Calculated properties

The (11-1) surface of CoIrCl6 (C2/c) (no spin) was studied in r²SCAN+rVV10, where its surface energy γ equals 0.39 J m-2.
Within r2SCAN meta-GGA, CuAlTe2 (Cmmm, no. 65) is found to have a ΔHf of -0.36 eV/atom.
Within r²SCAN solubility by mass action in a pair-diffusion simulation, 30 nm of Si with 1×10²¹ cm⁻³ As on 1×10¹⁷ cm⁻³ B, after 0.0025 s at 1250 °C with 2 times the interstitials is found to have an active dopant concentration at the surface of 21.3 10¹⁹ cm⁻³.
Within LDA, HfN on nitride planes Al·Al·Al·Al·Al·Al·Al·Al·Al·Al on GaN at −2% strain, Al in channel plane 6 (remark: planes in order from the GaN) is found to have a min. buckling of a nitride atomic layer of 0.57 Å, a depth of the confined electron gas of 13.1 Å and a subband spacing of 0.180 eV.